r2SCAN run on V3Co in Pm-3n, +1% uniaxial strain along [110] finished: energy relative to the unstrained cell = 1.065 meV/atom, uniaxial stress, positive in tension = 2.764 GPa
vdW-DF run on Al7FeNb2Ti2 in #44 finished: density of states within about 0.4 eV of the Fermi level = 0.617 states/eV per atom